Q: What does r2SCAN with HSE06 band edges give for N on O's site in Li8PbO6 [R-3]?
A: The unpaired electrons (charge +3) is 0.00, the unpaired electrons (charge +1) is 2, the unpaired electrons (charge 0) is 1 and the unpaired electrons (charge -1) is 0.00.

Q: What does r2SCAN+rVV10 with HSE06 band edges give for Mg vacancy in Mg3CdTe4 [P-4m2] (site 2f at 0.5 0.5 0.25)?
A: The unpaired electrons (charge +2) is 0.00, the unpaired electrons (charge -1) is 1 and the unpaired electrons (charge -2) is 0.00.

Task: estimate the r2SCAN with HSE06 band edges result for a substitutional Fe impurity at the vanadium site in tetragonal zircon BVO [I4₁/amd] (remark: further charges may be stable).
Answer: unpaired electrons (charge +2) 1, unpaired electrons (charge +1) 2, unpaired electrons (charge -2) 5 and unpaired electrons (charge -3) 4

Task: estimate the r2SCAN with HSE06 band edges result for O on F's site in BaAgSF [P4/nmm] (remark: further charges may be stable).
Answer: unpaired electrons (charge 0) 1 and unpaired electrons (charge -1) 0.00

Task: estimate the r2SCAN with HSE06 band edges result for interstitial Ge in Ge₃O₈Sr₂ [C2/m].
Answer: unpaired electrons (charge +4) 0.00, unpaired electrons (charge +2) 0.00, unpaired electrons (charge +1) 1, unpaired electrons (charge 0) 0.00 and unpaired electrons (charge -2) 0.00

Q: What does r2SCAN with HSE06 band edges give for a substitutional Ga impurity at the Be site in Be₂N₂Sr [I4/mcm]?
A: The unpaired electrons (charge +1) is 0.00, the unpaired electrons (charge 0) is 1 and the unpaired electrons (charge -1) is 0.00.

Q: What does r2SCAN+rVV10 with HSE06 band edges give for a substitutional P impurity at the Se site in Ga₂Se₄Te [I4/m]?
A: The unpaired electrons (charge +1) is 0.00, the unpaired electrons (charge 0) is 1 and the unpaired electrons (charge -1) is 0.00.

Task: estimate the r2SCAN with HSE06 band edges result for a substitutional Al impurity at the Ge site in magnesium metagermanate [Pbca] (on the 8c site with fractional coordinates (0.19, 0.03, 0.84)).
Answer: unpaired electrons (charge 0) 1 and unpaired electrons (charge -1) 0.00